| formula | space group | case | theory | remark | result |
|---|---|---|---|---|---|
| the reaction CH3OH* → CH3* + OH* on Ru(10-15) precovered with 1.2 dmbd per nm² | - | 1.69 nm² cell, dmbd: 2,3-dimethylbutadiene | harmonic transition-state theory on optB88-vdW//rev-vdW-DF2 | the same calculation in rev-vdW-DF2 missed its lab check on clean surfaces' barriers | decadic logarithm of the forward rate coefficient in s⁻¹ at 200 °C 0.3; decadic logarithm of the forward rate coefficient in s⁻¹ at 300 °C 2.5; decadic logarithm of the forward rate coefficient in s⁻¹ at 400 °C 4.0; common logarithm of the rate constant of the back reaction in s⁻¹ per site, at 300 °C and unit coverages -11.0; log₁₀ of the reaction probability per gas-surface collision at 300 °C, without blocking by the layer -5.4 |
| a-Al₃O₃N | - | reaction Al-N + NH3 → Al-NH2 + H-N of one molecule with one Al-N bond, cleavage of one 2.04 Å bond chosen for a low-lying transition state, between an attacked Al bonded to 1 O and 3 N and a leaving N bonded to 4 Al at 107°, 110° and 112° to the cleaved bond | r²SCAN on r²SCAN+rVV10 geometries | the same calculation in r2SCAN+rVV10 missed its lab check on reaction energies; a learned potential made the glass; other bonds change too; the search is unsure in glasses with a metal | product-state energy with the free molecule plus empty glass as the zero of energy (negative = more stable) 0.38 eV |
| wurtzite AlN | P63mc | Hf on Al's site next to interstitial H, charge 0 | r2SCAN meta-GGA | - | ⟨q_Bader⟩ over 3 N atoms at 2.0 Å from the defect centre -2.19 e; ⟨q_Bader⟩ over 2 Al atoms at 2.3 Å from the defect centre 2.41 e; ⟨q_Bader⟩ over 2 Al atoms at 2.8 Å from the defect centre 2.40 e; ⟨q_Bader⟩ over 3 N atoms at 2.9 Å from the defect centre -2.38 e; N Bader charge (one atom, 3.0 Å from the defect center) -2.25 e; Al Bader charge (one atom, 3.3 Å from the defect center) 2.40 e |
| clean anatase TiO₂(101) | - | Cl atom (bonded to Cl) of intact adsorbed Cl2, adsorbate coverage of 0.86 per nm² | HSE06 ΔSCF on r²SCAN+rVV10 geometries | not checked against measurements; less sure, as electrons probably drifted into a level that the hole pulls down | Cl 2p3/2 core-level shift with respect to Cl bound to another Cl in gaseous Cl₂ -1.16 eV |
| GaN (gallium(III) nitride) | - | Na dopant on a Ga site, 1 × 10^20 defects per cm^3, each with charge +1 and 3 unpaired electrons, no scattering by free carriers, mean over crystal directions | r²SCAN + T-matrix and Boltzmann transport | this method missed its lab check on dopants that give free carriers; the defect's scattering is probably a little low; leaves out scattering by the defect's spin or reorientation; the change in the bonds probably reaches beyond the atoms calculated; sensitive to a small gap between the defect's levels | decrease in the lattice contribution to the thermal conductivity at room temperature 65 %; excess thermal resistivity at room temperature 7.7 m K/kW |
| Cl-modified Si(100) (10.2 Cl nm⁻² added to the bare p(2×2) buckled-dimer reconstruction) | - | one impact of a neutral 15 eV Ar atom, 0° incidence (along the normal), aimed 0.1 Å from the top Si atom, passing an Cl 1.0 Å above the top at 1.85 Å and an Si at the top at 0.10 Å, slab temperature 0 K, depths from the uppermost host atom, positive into the slab | r²SCAN molecular dynamics | one trajectory, not a mean | Ek(projectile) at t = 1.3 fs 15.02 eV; Ek(projectile) at t = 8.9 fs 14.91 eV; Ek(projectile) at t = 16.7 fs 14.04 eV; Ek(projectile) at t = 24.9 fs 10.43 eV; Ek(projectile) at t = 35.9 fs 2.50 eV; Ek(projectile) at t = 38.4 fs 1.22 eV |
| α-cristobalite SiO2(101) with 4.9 single silanols per nm² | - | surface O atom (bonded to Si, and to Co of the adsorbate; 0.3 Å below the adsorbate-free surface's top heavy atom) beside the adsorbed product of the step O-Co(C5H5)* + HCOOH → O-Co(O2CH)* + CpH (earlier: CoCp2 binds at O-H and loses Cp as CpH), coverage 0.61 per nm² | PBEsol ΔSCF on r²SCAN+rVV10 geometries | its lab check passed, but had no case like this; the product may have lower forms | BE(O 1s) relative to E_vac of the surface prior to adsorption (single-line experimental calibration) 536.31 eV; O 1s CLS relative to the substrate component -1.63 eV |
| surface reaction RuF₅(ads) + AlH₃(ads) → AlH₃F(ads) + RuF₄(ads) on Al/Ru-terminated RuAl(110) | - | - | RPBE//rev-vdW-DF2 | a lower minimum lies just before the saddle; the top lies below the separated reactants or products | reaction barrier referenced to the separately adsorbed reactants -0.11 eV |
| amorphous InGaZnO_x (In/Ga/Zn molar ratio 1/3/2) | - | Zn atom (bonded to 4 O at 1.97 to 2.04 Å), pristine structure from quench run 6 | LAK on r²SCAN geometries | such values missed their lab check; a learned potential made the glass | ⁶⁷Zn quadrupolar coupling constant C_Q 28.3 MHz |
| P42/nmc-phase Hf₀.₅Zr₀.₅O₂ with 3.12% Al and 3.12% Gd cation substitution, compensated by vacancies on 1.56% of the O sites | - | cell and ions relaxed to zero stress, single Hf₁₅Zr₁₅AlGdO₆₃ SQS cell | r²SCAN+rVV10 | - | mean BEC of Al 3.18 e; mean BEC of Hf 5.23 e; mean BEC of Zr 5.35 e; mean BEC of Gd 4.05 e; mean BEC of O -2.63 e |
| (100) surface of Si₀.₅Ge₀.₅ in the 2×1 reconstruction with one H at each end of every dimer | - | etch step (*Si)GeH3 + H(g) → *Si• + GeH4(g) (H• breaking the last Ge-Si back bond, from the Ge side; once the site has reacted with 2 H2), initial bond lengths at the reacting Ge: Ge–H 1.53, 1.53 and 1.54, Ge–Si 2.40 Å, cleaved bond 2.40 Å, 1.22 nm² supercell | rev-vdW-DF2//r²SCAN+rVV10 | r2SCAN+rVV10 missed its lab check on barriers; no saddle was found; one random arrangement of the alloy; semilocal DFT tends to lower or remove radicals' barriers | overall energy barrier (largest increase from any state to a subsequent one, including desorption) 0.26 eV |
| an extra He atom in amorphous Ti42Si8N50 | - | in one cell, at the most stable site, with nearby atoms N 2.40, N 2.48, N 2.53, N 2.60, N 2.65, Ti 2.66, Ti 2.89, Ti 3.03, Ti 3.18, Ti 3.19, Ti 3.20, Ti 3.26 Å away | r2SCAN meta-GGA | a learned potential made the glass | AIM charge of He -0.05 e; estimated helium partial volume v_He 0.9 Å^3; displacement of the most displaced host atom (N) 0.12 angstrom |